First-principles data

low-density amorphous structure of InGaZnO4 at 5.53 grams per cubic centimetre, O atom (bonded to 1 In, 1 Ga and 2 Zn; 2.30 Å from the defect) at an O vacancy (charge +2; the missing O was bonded to 3 Ga and 1 Zn; nearest metals Ga at 2.1 Å, Zn at 2.3 Å, Ga at 2.4 Å, Ga at 2.4 Å and Ga at 3.1 Å)
functional: r2SCAN meta-GGA
remark: such values missed their lab check; a learned potential made the glass; the sign means little, as η is near 1
¹⁷O C_Q: -2.09 MHz
quadrupolar asymmetry parameter ηQ: 0.97